Simulation summary

- B-substituted Si dangling-bond site (two Si and one O back-bonds) near the Al<sub>2</sub>O<sub>3</sub>/Si(001) interface, 0.6 Å deep in Si, interface 1, top Al<sub>2</sub>O<sub>3</sub>/Si(001) interface: DFT (r2SCAN) (remark: one site in one model; not checked against measurements) passivation reaction energy (negative if exothermic) exchanging atoms with α-rhombohedral B and Si (Fermi level at mid-gap of Si) -0.17 eV